Compound, Case, Theory, Remark, Activation barrier from the adsorbed reactant [eV]
hfac ligand transfer from SiH₂OC(CF₃)(CHC(CF₃)(O))* to the Cu(111) surface to give SiH₂*, hfac: hexafluoroacetylacetonate, RPBE//rev-vdW-DF2, the top lies below the separated reactants or products, 0.71